Computed values

With HSE06 (partly with r2SCAN force constants) + T-matrix and Boltzmann transport, we obtain for P in an interstitial position (Pᵢ) in 4H-SiC (P6₃mc, no. 186) (4H polytype, +1 charge state, defect concentration 1×10²⁰ cm⁻³, free-carrier scattering neglected) (remark: the same calculation in r2SCAN missed its lab check on dopants that give free carriers; the defect's scattering is probably a little low; from a small supercell, whose images affect the defect strongly) a 300 K lattice thermal conductivity k_⊥c of 169 W m-1 K-1 and a κ_ph(300 K) along c of 148 W m-1 K-1.